DFT results

SnGePAs (R3m), on the lattice of ZnGePAs | DFT-LDA | density of states within about 0.2 eV of the Fermi level 0.611 states/eV per atom | mean Fermi velocity 6.935 10⁵ m/s
TaVSn2 (I4mm), at 3 GPa | AM05 | density of states within about 0.2 eV of the Fermi level 0.819 states/eV per atom | mean Fermi velocity 3.249 10⁵ m/s
tetragonal Ba₂SrRuO₆ (I4/m) | r2SCAN meta-GGA (remark: not the ground state) | density of states within about 0.2 eV of the Fermi level 0.473 states/eV per atom | spin polarisation near the Fermi level 100 % | largest spin moment on one atom 1.204 μB
Hf3TaBi2P2 (P3m1) | DFT-LDA | density of states within about 0.2 eV of the Fermi level 0.312 states/eV per atom
monoclinic AgF₂ (P2₁/c), (001) biaxial strain, ε_∥ = +1%, ε_⊥ = 0 | r2SCAN meta-GGA | density of states within about 0.2 eV of the Fermi level 0.421 states/eV per atom | energy relative to the unstrained cell 1.078 meV/atom | mean in-plane stress, positive in tension 1.227 GPa
tetragonal CrPt₂Pd (P4/mmm) | HSE12 | density of states within about 0.2 eV of the Fermi level 0.543 states/eV per atom | spin polarisation near the Fermi level 54.58 % | largest spin moment on one atom 3.633 μB
rhombohedral Ba₂AuAl₂ (R3̄m) | HSE12 (remark: doubtful) | density of states within about 0.2 eV of the Fermi level 0.674 states/eV per atom
trigonal Sc₃C₂ (P3̄m1), under an applied pressure of 10 GPa | r2SCAN meta-GGA | density of states within about 0.2 eV of the Fermi level 0.272 states/eV per atom
trigonal InGaTe (P3m1), uniaxially strained by -2% along [0001] | r²SCAN+SOC | density of states within about 0.2 eV of the Fermi level 0.295 states/eV per atom | mean Fermi velocity 7.733 10⁵ m/s | energy relative to the unstrained cell 1.033 meV/atom | uniaxial stress, positive in tension -0.482 GPa
TiPd2In (P4/mmm) | HISS | density of states within about 0.2 eV of the Fermi level 0.309 states/eV per atom | mean Fermi velocity 5.450 10⁵ m/s
tetragonal ZrAgGa₂ (P4/mmm), under an applied pressure of 6 GPa | vdW-DF3-opt1 | density of states within about 0.2 eV of the Fermi level 0.346 states/eV per atom | mean Fermi velocity 6.373 10⁵ m/s
tetragonal Ba₂MoO₄ (I4/mmm) | GGA-PBEsol | density of states within about 0.2 eV of the Fermi level 0.394 states/eV per atom
tetragonal MoSbBi (I4/mmm), (001) biaxial strain, ε_∥ = +1.5%, ε_⊥ = 0 | HISS | density of states within about 0.2 eV of the Fermi level 0.427 states/eV per atom
WMo (R3) | optB88-vdW | density of states within about 0.2 eV of the Fermi level 0.446 states/eV per atom
D023 Pd₃In | LDA+SOC | density of states within about 0.2 eV of the Fermi level 0.454 states/eV per atom
hexagonal ScTi₅ (P6̄2m), at the lattice parameters of ScHf₅ | r2SCAN meta-GGA | density of states within about 0.2 eV of the Fermi level 1.380 states/eV per atom | Drude plasma energy (mean over directions) 2.393 eV | Drude plasma energy (in the basal plane) 2.483 eV | Drude plasma energy (along c) 2.201 eV | resistivity times mean free path, ρλ (mean over directions) 16.08 10⁻¹⁶ Ω m² | resistivity times mean free path, ρλ (in the basal plane) 15.60 10⁻¹⁶ Ω m²
B8 AlP, under an applied pressure of 4 GPa | r2SCAN meta-GGA | density of states within about 0.2 eV of the Fermi level 0.117 states/eV per atom
HfPSe (Immm) | DFT-LDA | density of states within about 0.2 eV of the Fermi level 0.140 states/eV per atom
CGe4Si (P3m1) | r2SCAN meta-GGA | density of states within about 0.2 eV of the Fermi level 0.072 states/eV per atom
tetragonal PdNiSn (P4₂/mmc), at the lattice parameters of CuNiSn | AM05 | density of states within about 0.2 eV of the Fermi level 0.530 states/eV per atom | largest spin moment on one atom 0.000 μB
TiNi2In (Fm-3m) | r²SCAN+rVV10 | density of states within about 0.2 eV of the Fermi level 0.820 states/eV per atom | mean Fermi velocity 3.125 10⁵ m/s
Sc2SbTe (R3m) | rSCAN | density of states within about 0.2 eV of the Fermi level 0.680 states/eV per atom | mean Fermi velocity 2.910 10⁵ m/s | energy relative to the R-3m structure 52.50 meV/atom
orthorhombic Ba₂Zn₄Bi₃P (C222), (001) biaxial strain, ε_∥ = +3%, ε_⊥ = 0 | SOGGA (remark: doubtful) | density of states within about 0.2 eV of the Fermi level 0.247 states/eV per atom | energy relative to the unstrained cell 16.05 meV/atom
ScAg2Ga (P4/mmm), on the lattice of ScPd2Ga | DFT-LDA | density of states within about 0.2 eV of the Fermi level 0.443 states/eV per atom | mean Fermi velocity 5.398 10⁵ m/s
hexagonal Nb₄N₂PAs (P6̄m2) | HSE06 hybrid DFT | density of states within about 0.2 eV of the Fermi level 0.387 states/eV per atom
tetragonal BaMgAu₂Sn (I4̄m2) | WC | density of states within about 0.2 eV of the Fermi level 0.526 states/eV per atom
orthorhombic TaPt₂ (Cmcm), +1.5% [100] uniaxial strain, lateral dimensions fixed | optB88-vdW | density of states within about 0.2 eV of the Fermi level 0.421 states/eV per atom | energy relative to the unstrained cell 4.342 meV/atom | uniaxial stress, positive in tension 5.734 GPa
orthorhombic Hf₃ZrCN₃ (Pmmm) | AM05 | density of states within about 0.2 eV of the Fermi level 0.301 states/eV per atom
Sc3CuGa5 (P-62m) | GGA-PBEsol | density of states within about 0.2 eV of the Fermi level 0.442 states/eV per atom | shear modulus (Hill average) 54.32 GPa | Young's modulus (Hill average) 137.3 GPa | elastic constant C11 146.5 GPa | elastic constant C12 76.93 GPa | elastic constant C13 64.58 GPa
orthorhombic Sn₃CuO₄ (Amm2) | vdW-DF3-opt2 | density of states within about 0.2 eV of the Fermi level 0.207 states/eV per atom
IrPt3Rh4 (R-3m), at 3 GPa | HSE06 hybrid DFT | density of states within about 0.2 eV of the Fermi level 1.127 states/eV per atom
tetragonal Mg₄RhPd (P4/mmm) | WC | density of states within about 0.2 eV of the Fermi level 0.356 states/eV per atom